Computed values

Compound, System, Method, Maximum atom-resolved spin moment [μB]
VS2, "free-standing 2D crystal, lattice parameters set to SnS2 values", HSEsol, 1.247